- wurtz-stannite Cu2HgSiS4(010) contacted by orthorhombic YSi(010): r²SCAN+rVV10 with HSE06 band edges (remark: this method failed a lab check: a barrier's change between two metals on one substrate) n-type Schottky barrier height 0.449 eV, p-type Schottky barrier height 1.19 eV